First-principles data

Crystal  System  Theory  Remark  Net Mo growth per cycle (100 °C) [atoms/nm²]  Net Mo growth per cycle (200 °C) [atoms/nm²]  Net Mo growth per cycle (300 °C) [atoms/nm²]  Net Mo growth per cycle (400 °C) [atoms/nm²]
thermal ALD of Mo on the Mo(110) surface from alternating pulses of MoO2F2 and 1,3-cyclohexadiene (CHD)  doses: 10 Pa for 2 s then 100 Pa for 10 s, with 5 s purges, chd: 1,3-cyclohexadiene  a mean-field microkinetic model on RPBE//rev-vdW-DF2 (worse than guessing on published processes)  this model missed its lab check; saturation is unsure, as dense layers rebuild the surface; no growth of Mo; that may be false, as this functional puts deposition too far uphill  0.00  0.00  0.00  0.00